We ran r²SCAN on La2Co4GeSb3 in P-4m2 and found that its energy of formation is -0.5 eV/atom.

We ran GFN1-xTB (tight binding) on B3AlNP3 in Amm2 and found that its elastic Debye temperature is 816.3 K.

When ordered Zr1.5Ti0.5CIn in P3m1 is calculated with PET-MAD-S 1.6 (machine-learned potential), the energy of formation is -0.8 eV/atom.

When BaAlGeH in P3m1 (uniaxial strain ∥ [0001]: +0.5%) is calculated with GGA-PBEsol, the hole mass (harmonic mean over directions) is 0.595 m_e, the energy relative to the unstrained cell is 0.045 meV/atom and the uniaxial stress, positive in tension is 0.264 GPa.

When Co3Ni in P63/mmc is calculated with PBEsol+SOC, the density of states within about 0.2 eV of the Fermi level is 0.689 states/eV per atom, the largest spin moment on one atom is 1.614 μB and the largest orbital moment on one atom, in size is 0.066 μB.

We ran GGA-PBEsol on ZnZr4In5 in P4/mmm and found that its energy of formation is -0.3 eV/atom.

When BaPbSn2O6 in Amm2 (+1% (001) biaxial strain) is calculated with GGA-PBEsol, the calculated band gap is 1.2 eV.

We ran GGA-PBEsol on Cu2HPSe4 in P1 (in the Cu2HPS4 lattice) and found that its hole mass (harmonic mean over directions) is 0.245 m_e.

We ran HSE on Ba6CdAu in I4/mmm and found that its volume is 51 Å³/atom.

When C2H12N12O4 in C2/c is calculated with DD-r²SCANH, the calculated band gap is 5.1 eV.

We ran HSE06+D3 on C7H7IN2S in P-1 (2 GPa) and found that its volume is 11 Å³/atom.

When TaNbSe5 in C2/m is calculated with SCAN, the density of states within about 0.4 eV of the Fermi level is 0.550 states/eV per atom.

We ran rev-vdW-DF2 on Bi8TeSe3S2 in Pm and found that its volume is 31 Å³/atom.

We ran B3LYP on Zn5HgSe3Te3 in P3m1 and found that its calculated band gap is 1.4 eV.

When Ca2Co3Au in R-3m is calculated with GGA-PBEsol, the density of states within about 0.2 eV of the Fermi level is 0.835 states/eV per atom, the spin polarisation near the Fermi level is -55.47 %, the largest spin moment on one atom is 1.359 μB, the orbital moment of the most magnetic element is 0.079 μB, the shear modulus (Hill average) is 47.18 GPa and the Young's modulus (Hill average) is 123.0 GPa.

We ran SevenNet-0 (machine-learned potential) on CdAl4Sb4O in R3m (remark: without LO-TO splitting) and found that its top optical phonon is 606 cm-1.

When Nb5Ir7 in Pmm2 (at 4 GPa) is calculated with mTASK, the calculated band gap is 0.0 eV.

We ran r²SCAN+D3(BJ) on Pb4H6Cl10Si4 in P-1 and found that its lattice constant a is 6.800 Å, its lattice constant b is 9.557 Å, its lattice constant c is 9.793 Å, its density is 3.511 g/cm³, its mean distance to the nearest neighbour is 1.935 Å and its shortest distance from Pb to its first shell of neighbours is 1.764 Å.

We ran GGA-PBEsol on ordered Ag3Al0.5Ga1.5 in Cm and found that its lattice constant a is 14.71 Å, its lattice constant b is 2.859 Å, its lattice constant c is 8.029 Å, its density is 8.919 g/cm³, its mean distance to the nearest neighbour is 2.761 Å and its β of the conventional cell is 103.0 °.

When SbAl4PAs4 in Imm2 (at 2 GPa) is calculated with GGA-PBEsol, the density of states within about 0.2 eV of the Fermi level is 0.286 states/eV per atom.

We ran r²SCAN on HfZrZnCuSn4 in Pmm2 and found that its density is 8.964 g/cm³, its mean distance to the nearest neighbour is 2.830 Å, its lattice constant a is 4.129 Å, its lattice constant b is 4.136 Å, its lattice constant c is 9.474 Å and its mean distance from the Zn site to its 12 nearest neighbours is 2.938 Å.

When PrMo2Si2C in P4/mmm is calculated with GGA-PBEsol, the density of states within about 0.2 eV of the Fermi level is 0.504 states/eV per atom.

We ran r²SCAN+rVV10 on PbCdSe2 in Pmmn and found that its volume is 29 Å³/atom.

When ordered In2.5Al0.5N2P in R3 is calculated with PET-OMAD-S (machine-learned potential), the bulk modulus is 100 GPa.